Calculated properties

1. gaseous MoCl(OH), name: chloro(hydroxo)molybdenum: ωB97X-D3(BJ) interatomic distance d(Mo-Cl) 2.286 Å, interatomic distance d(Mo-O) 1.892 Å, angle between the Mo–Cl and Mo–O bonds 135 degrees
2. gas-phase reaction AlMe2(acac) → AlMe2 + acac, acac: acetylacetonato: PBE0-D3(BJ) Al-L bond length in the reactant (L = leaving ligand, bound through O) 1.846 Å, Wiberg-Mayer bond order to the leaving group (total) 0.96, atoms-in-molecules (AIM) charge on the leaving ligand in the reactant -0.88 e, D_e (frozen fragment geometries) 633 kJ/mol
3. AuHf (space group #129), DFT-r2SCAN optimised crystal structure: PBEsol + Boltzmann transport with a constant mean free path (remark: the same calculation in r2SCAN missed its lab check; a component's sign depends on the scattering that is assumed) ordinary low-field Hall coefficient R_H for B ∥ a at 295 K (negative for electrons) 1.17 ×10⁻¹⁰ m³/C, ordinary Hall coefficient R_0 in the low-field limit (T = 295 K, H ∥ c, negative for electrons) 0.627 ×10⁻¹⁰ m³/C, ordinary R_H at 295 K (low-field limit, directional average, negative if electron-like) 0.987 ×10⁻¹⁰ m³/C
4. gas-phase dissociation InCl(OtBu)⁺ → In(OtBu) + Cl⁺: ωB97M-V//ωB97X-D3(BJ) (remark: not checked against measurements; the ion is at best metastable) D(0 K) 7.67 eV
5. amorphous SiO2 with 4.1 Si-CH3 per nm², C atom (in a molecule with no bond to the surface; bonded to 3 H and N; one of 4 alike) of intact adsorbed Zr(NEtMe)4, coverage 0.69 per nm²: r²SCAN+rVV10 (remark: one small patch, and a learned potential made the glass) smallest bond length d(C–H) 1.09 Å, maximum bond distance r_max(C–H) 1.10 Å, carbon–nitrogen bond length 1.45 Å, Δz above the uppermost heavy atom of the adsorbate-free surface 3.6 Å
6. Si dangling bond bonded to three C atoms near the interface between nitrided SiO2 and the polar faces of 4H-SiC, 0.7 Å into the 4H-SiC from interface 1, the Si face, (0001), of 4H-SiC against nitrided SiO2, total charge 0, reaction: Si-H + H2O → Si-OH + H2: r²SCAN+rVV10 + transition-state theory with a kT/h prefactor (remark: one path at one site in one model; not checked against measurements) base-10 logarithm of the zero-point-corrected forward rate in s⁻¹ at 125 °C -4.2, base-10 logarithm of the zero-point-corrected forward rate in s⁻¹ at 400 °C 3.0, zero-point-corrected log10 of the reverse reaction rate in s⁻¹ at 125 °C -22.9, zero-point-corrected log10 of the reverse reaction rate in s⁻¹ at 400 °C -8.0
7. the gas-phase dissociative ionization e⁻ + GeMe(NH2) → Ge(NH2) + CH3⁺ + 2 e⁻: r²SCAN-D4//ωB97X-D3(BJ) (remark: not checked against measurements) thermodynamic threshold energy at 0 K 12.69 eV
8. amorphous In-Ga-Zn oxide (In:Ga:Zn = 1:1:4), Zn atom (bonded to 4 O; 3.95 Å from the defect) at interstitial H (charge -1; as a hydroxyl; nearest metals Zn at 2.5 Å, Zn at 2.5 Å, Zn at 2.5 Å, Zn at 2.6 Å and Zn at 3.1 Å): HSE06 on r²SCAN geometries (remark: such values missed their lab check; a learned potential made the glass; metals trap two of the electrons, and in HSE06 such forms are almost never as stable as charge +1) ⁶⁷Zn quadrupole coupling constant (C_Q) 20.7 MHz
9. amorphous InGaZnO4 of low density (5.53 g/cm³), O atom (bonded to 2 In and 1 Ga; 2.87 Å from the defect) at an O vacancy holding one H (charge -1; as H on metal; the missing O was bonded to 1 In and 2 Ga; nearest metals Ga at 1.6 Å, In at 2.1 Å, Ga at 2.5 Å, Zn at 3.4 Å and In at 3.5 Å): r2SCAN (remark: such values missed their lab check; a learned potential made the glass; metals trap two of the electrons, and in HSE06 such forms are almost never as stable as charge +1; includes a lasting rearrangement of the glass) ¹⁷O quadrupole coupling constant (C_Q) 4.92 MHz, quadrupolar asymmetry 0.34
10. Hf0.5Zr0.5O2:Co (Pca2₁, 3.12% cation-site substitution, 1.56% of O sites vacant for charge balance), stress-free boundary conditions, one quasirandom Zr16Hf15CoO63 simulation cell, whole-cell polarization switching that swaps polar and spacer layers: HSE06 on r²SCAN+rVV10 geometries (remark: not checked against measurements) energy barrier to polarisation reversal, ΔE_b 53.7 meV per formula unit
11. aqueous cleavage of the B-N bond of B(OH)2-NHBH2 (a cluster model of boron nitride) by OH⁻, 1 M etchant, 3 more waters treated explicitly, associative channel: LC-ωPBE-D3(BJ)/SMD//B3LYP-D4 (remark: this method missed its lab check) complexation free energy at 25 °C (reactant complex minus separated reactants) 12.1 kJ/mol, ΔG_TS1 referenced to the separate reactants (B–O bond making and H transfer, T = 25 °C) 50.6 kJ/mol, ΔG of the adduct intermediate with respect to the separate reactants at 25 °C -1.9 kJ/mol, free energy of the second transition state (B–N bond breaking and hydrogen transfer) with respect to the isolated reactants at 25 °C 75.8 kJ/mol, ΔG(separated reactants → product complex) at 25 °C -30.2 kJ/mol
12. one added water molecule (whole or as two hydroxyls) in amorphous In-Ga oxide (In:Ga = 3:1), at a site beside a void where it rests at charge 0 as two hydroxyls, with O bonded to Ga at 1.85 Å, In at 2.14 Å, and O bonded to In at 2.13 Å, In at 2.63 Å: DD-PBE0 (remark: a learned potential made the glass; not checked against measurements, and a related check on crystals missed; one site in one model) E(2 OH) − E(intact molecule) -0.10 eV
13. native oxide of Co metal (wurtzite CoO(0001) model, 5.7 bridging OH groups per nm²), reaction [C5H7O2]* + Hf(NMe2)4 → NMe2* + [C5H7O2]Hf(NMe2)3* (Hf(NMe2)4 = tetrakis(dimethylamido)hafnium) at a full inhibitor layer of acetylacetone (enol) (bound by Hacac + OH* → C5H7O2* + H2O; 2.8 per nm²), less one molecule per cell,, in-plane cell area 1.40 nm², pressure of the gas 10 Pa: transition-state theory on r²SCAN+rVV10 (remark: not checked against measurements; from a constrained structure, not a true saddle; the constraint may raise the top; the top lies beyond the product, and no barrier on the way was located; with estimated vibrations) log10 of the first-order pre-exponential factor for reaction of the adsorbed species in s⁻¹ at 250 °C 9.9
14. bare (100) surface of TiN, ordered monolayer of the phosphonic acid C18H39O3P (R-PO(OH)2 → RPO3* + H2, R = octadecyl), grafting density 4.48 molecules/nm², 2 per simulation cell: optB88-vdW on rev-vdW-DF2 geometries (remark: not checked against measurements; includes a rearrangement of the surface) reaction energy per molecule relative to the uncoated surface and gas-phase molecules (negative = favorable) -4.89 eV
15. MgF2(110) slab, reaction Mg* + F* + H2(g) → MgH* + HF(g) at a top Mg atom (originally bonded to 5 F), simulation cell with a 1.58 nm² cross-section parallel to the surface: ωB97M-V//r²SCAN+rVV10 (remark: not checked against measurements; a state may be metastable) reaction energy of the ligand's uptake 2.46 eV
16. tantalum-doped 2H-MoSe2 (P63/mmc) at a doping level of 3.2×10²⁰ atoms/cm³ (2% Mo-site substitution), bulk layered compound, periodic impurities in the neutral charge state, lattice vectors from r2SCAN+rVV10 before doping, SOC off: LAK on r²SCAN+rVV10 geometries (remark: not checked against measurements) rigid-band E_V − E_F of the undoped host at the same hole density 0.182 eV, g(E_F) of the undoped host in the rigid-band model at equal hole concentration 2.7e+21 per eV per cm³